When the reaction Ta((CH3)3CNH)(NH3)* → Ta((CH3)3CN)(NH3)* + H* on N-terminated ε-TaN(10-11) is calculated with r2SCAN+rVV10//rev-vdW-DF2 (remark: this method puts whole depositions too far uphill), the reaction energy (each species adsorbed separately) is -0.91 eV.

We ran rev-vdW-DF2//r2SCAN+rVV10 on the reaction MoO2Cl* + H2 → MoHO2* + HCl on TiN(111), with a full layer of O in the places of the next N, and H on one O in three, carrying the product of O-H* + MoO2Cl2 → O-MoO2Cl* + HCl (0.93 nm² cell) (remark: not checked against measurements) and found that its reaction energy (from the separated reactants to the separated products) is 1.38 eV.